First-principles data

We ran r²SCAN with HSE06 band edges on Mg_Zn in monoclinic ordered Mg0.8Zn0.2O (C2/m) (in the growth limit that most favours this defect) (remark: Its formation energy is below zero at every Fermi level, so either the crystal takes up this defect in bulk, or a competing phase that would limit it isn't listed) and found that its formation energy with Fermi level in mid gap is -0.28 eV.
When N_O in tetragonal LaBiCu2O2S2 (P4mm) (in the growth limit that most favours this defect) is calculated with r²SCAN with HSE06 band edges, the formation energy with Fermi level in mid gap is 2.67 eV.
When C_N in orthorhombic ordered In0.5Al0.5N (Pna21) (4a site at x = 0.1, y = 0.15, z = 0.41, in equilibrium with the competing phases the host would decompose into) is calculated with r²SCAN with HSE06 band edges, the formation energy with Fermi level in mid gap is 3.92 eV.
We ran r²SCAN+rVV10 with HSE06 band edges on Si_i in tetragonal SiSe2 (I-42d) (in the growth limit that most favours this defect) and found that its formation energy with Fermi level in mid gap is 2.98 eV.
We ran r²SCAN with HSE06 band edges on Mg_Y in rock-salt YN (in the growth limit that most favours this defect) and found that its formation energy with Fermi level in mid gap is 1.58 eV.
We ran r²SCAN+rVV10 with HSE06 band edges on N_Se in monoclinic CsCdAsSe3 (P21/c) (4e site at (0.34, 0.65, 0.63), most favorable growth conditions for the defect) and found that its formation energy with Fermi level in mid gap is 2.85 eV.
We ran r²SCAN+rVV10 with HSE06 band edges on H_i in monoclinic Cu3Ga3Te4Se2 (C2) (in the growth limit that most favours this defect) and found that its formation energy with Fermi level in mid gap is 1.92 eV.
When O_i in orthorhombic Ca2BiO2(AsO4) (Cmc21) (in the growth limit that most favours this defect) is calculated with r²SCAN with HSE06 band edges (remark: further charges may be stable), the formation energy with Fermi level in mid gap is 1.20 eV.